Crystal & Symmetry & Case & Method & Result \\
\hline
zirconium disilicide (ZrSi2) & Cmcm & neutral B at an interstitial site, Si-rich environment, 30 atoms per supercell & PBE & formation energy 2.49 eV \\
ordered Hf0.5Zr0.5SnS4 & C222 & - & vdW-DF-cx & calculated band gap 0.89 eV \\
BiSnSbS4 & R3m & 2D slab, layer count 2 & rev-vdW-DF2 & calculated band gap 0.58 eV \\
wurtzite InN & P63mc & (11-20) surface, 5.4 Å film & PET-OMat-S (machine-learned potential) & surface energy 1.30 J/m2 \\